At the r²SCAN+DMFT at 600 K with no U on the anions, paramagnetic, at long wavelengths level, Nb$_{3}$V$_{3}$O$_{8}$ (#10) (double counting: following, bands: r2scan, kelvin: 600, wavelength: 633) shows a DMFT refractive index n in the long-wavelength limit of 3.21. According to r²SCAN+DMFT at 600 K with no U on the anions, paramagnetic, at long wavelengths, Ni$_{7}$O$_{8}$ (#225) (double counting: following, bands: r2scan, kelvin: 600, wavelength: 633) has a DMFT refractive index n in the long-wavelength limit of 2.61.